{"compound": "ordered CdSe0.5Te0.5", "space_group": "P-4m2", "system": "-0.8% isotropic strain within the (001) plane", "method": "bond-order (force field)", "strain energy per atom [meV per atom]": 0.534, "⟨σ∥⟩ (tension positive) [GPa]": -0.397}
{"compound": "orthorhombic indium monosulfide", "system": "-1.5% isotropic strain within the (001) plane", "method": "DFT-r2SCAN", "remark": "doubtful: it includes the strain energy of another functional's geometry", "strain energy per atom [meV per atom]": 10.75}
{"compound": "Ni3Cu3Sn2", "space_group": "Amm2", "system": "+3.6% isotropic strain within the (001) plane", "method": "MACE-MPA-0 (machine-learned potential)", "strain energy per atom [meV per atom]": 18.92, "⟨σ∥⟩ (tension positive) [GPa]": 5.807}
{"compound": "KCoNiIn9", "space_group": "P-6m2", "system": "-2.4% isotropic strain within the (10-10) plane", "method": "DFT-PBEsol", "strain energy per atom [meV per atom]": 8.872, "⟨σ∥⟩ (tension positive) [GPa]": -2.451}
{"compound": "ZrTi3O8", "space_group": "Cm", "system": "+3% uniaxial strain along [100], other dimensions held", "method": "rigid-ion Morse (force field)", "strain energy per atom [meV per atom]": 7.172, "uniaxial stress σ (positive in tension) [GPa]": 6.148}
{"compound": "ordered CoGe0.25Si0.75", "space_group": "R3", "system": "-1.2% isotropic strain within the (10-10) plane", "method": "DFT-PBEsol", "strain energy per atom [meV per atom]": 4.369, "⟨σ∥⟩ (tension positive) [GPa]": -5.220}
{"compound": "CuGaCr2Se6", "space_group": "R3", "system": "+0.5% strain applied along the [0001] axis", "method": "MACE-MPA-0 (machine-learned potential)", "strain energy per atom [meV per atom]": 1.540, "uniaxial stress σ (positive in tension) [GPa]": -0.633}
{"compound": "Ge3Sn3N8", "space_group": "R-3m", "system": "+2% biaxial strain in the (11-20) plane", "method": "DFT-PBEsol", "strain energy per atom [meV per atom]": 11.97, "⟨σ∥⟩ (tension positive) [GPa]": 8.321}
{"compound": "ordered Mg0.5Zn0.5Se", "space_group": "R3m", "system": "-1.5% strain applied along the [0001] axis", "method": "DFT-PBE", "strain energy per atom [meV per atom]": 1.315, "uniaxial stress σ (positive in tension) [GPa]": -1.102}
{"compound": "Pd4Ni3", "space_group": "R-3m", "system": "+2% biaxial strain in the (0001) plane", "method": "MEAM (force field)", "strain energy per atom [meV per atom]": 9.843, "⟨σ∥⟩ (tension positive) [GPa]": 5.566}
{"compound": "titanium orthosilicate (TiSiO4)", "space_group": "P2", "system": "+3% [100]/[001] shear strain", "method": "MACE-MPA-0 (machine-learned potential)", "strain energy per atom [meV per atom]": 1.152, "shear stress component [GPa]": 0.766}
{"compound": "ordered Mg0.5Cd0.25Zn0.25O", "space_group": "P4/mmm", "system": "-1.5% isotropic strain within the (100) plane", "method": "PW91", "strain energy per atom [meV per atom]": 3.942, "⟨σ∥⟩ (tension positive) [GPa]": -4.031}
{"compound": "InSc2AlN4", "space_group": "P-4m2", "system": "+0.75% biaxial strain in the (001) plane", "method": "DFT-PBEsol", "strain energy per atom [meV per atom]": 0.472, "⟨σ∥⟩ (tension positive) [GPa]": 0.764}
{"compound": "Cu2NiSn", "space_group": "Amm2", "system": "+2.4% uniaxial strain along [010], other dimensions held", "method": "SevenNet-0 (machine-learned potential)", "strain energy per atom [meV per atom]": 3.901, "uniaxial stress σ (positive in tension) [GPa]": 3.656}
{"compound": "SnGeSi", "space_group": "Imm2", "system": "+3% strain applied along the [100] axis", "method": "GFN1-xTB (tight binding)", "strain energy per atom [meV per atom]": 5.232, "uniaxial stress σ (positive in tension) [GPa]": 2.048}
{"compound": "TaW3Mo2", "space_group": "Cm", "system": "-3% uniaxial strain along [010]", "method": "CHGNet 0.3.0 (machine-learned potential)", "strain energy per atom [meV per atom]": 5.712, "uniaxial stress σ (positive in tension) [GPa]": -3.889}
{"compound": "ordered In0.25Al0.75P0.5As0.5", "space_group": "Pmm2", "system": "+0.8% strain applied along the [100] axis", "method": "GFN1-xTB (tight binding)", "strain energy per atom [meV per atom]": 0.310, "uniaxial stress σ (positive in tension) [GPa]": 0.548}
{"compound": "KNbH3", "space_group": "Pm-3m", "system": "ε_biax = +2% in the (111) plane, all other strains zero", "method": "DFT-PBE", "strain energy per atom [meV per atom]": 4.191, "⟨σ∥⟩ (tension positive) [GPa]": 2.799}
{"compound": "C15 NbCo2", "system": "-1.5% isotropic strain within the (001) plane", "method": "PET-OMat-S (machine-learned potential)", "strain energy per atom [meV per atom]": 6.489, "⟨σ∥⟩ (tension positive) [GPa]": -5.620}
{"compound": "ordered In0.25Ga0.75N", "space_group": "Cm", "system": "+1.5% isotropic strain within the (100) plane", "method": "DFT (LDA)", "strain energy per atom [meV per atom]": 5.848, "⟨σ∥⟩ (tension positive) [GPa]": 5.442}
{"compound": "ordered Ga1.5Al0.5O3", "space_group": "Cm", "system": "+1% strain applied along the [010] axis", "method": "PET-MAD-S 1.6 (machine-learned potential)", "strain energy per atom [meV per atom]": 0.827, "uniaxial stress σ (positive in tension) [GPa]": 2.679}
{"compound": "Cd3ZnS4", "space_group": "Pm", "system": "-0.5% biaxial strain in the (001) plane", "method": "PET-MAD-S 1.6 (machine-learned potential)", "strain energy per atom [meV per atom]": 0.387, "⟨σ∥⟩ (tension positive) [GPa]": -0.524}
{"compound": "LiBaAs", "space_group": "P-6m2", "system": "-1.2% isotropic strain within the (0001) plane", "method": "SevenNet-l3i5 (machine-learned potential)", "strain energy per atom [meV per atom]": 2.007, "⟨σ∥⟩ (tension positive) [GPa]": -0.989}
{"compound": "layered perovskite potassium tetrafluoromanganate(II)", "system": "+1% isotropic strain within the (001) plane", "method": "SevenNet-l3i5+D3(BJ) (machine-learned potential)", "strain energy per atom [meV per atom]": 0.856, "⟨σ∥⟩ (tension positive) [GPa]": 0.792}